1. ScSbTe3, 2D sheet, 180°-twisted bilayer with Te directly above non-interfacial Te: HSE06 (remark: doubtful: the step to a band edge, which was taken from another method's bands, may not hold here) theoretical band gap Eg 0.28 eV
2. PdPtTe2Se2 (P3m1), 1 + 1 superlattice: SevenNet-l3i5 (machine-learned potential) (remark: doubtful: it relaxed to a cell whose proportions differ from the given one's by over 8%) bulk elastic modulus 31 GPa
3. PbGeSe2Te, 2D sheet: rVV10 (remark: doubtful) work function Φ 5.85 eV
4. Al4SbAsBi2 (P-4m2), 2 + 2 superlattice: PBEsol E_form -0.04 eV per atom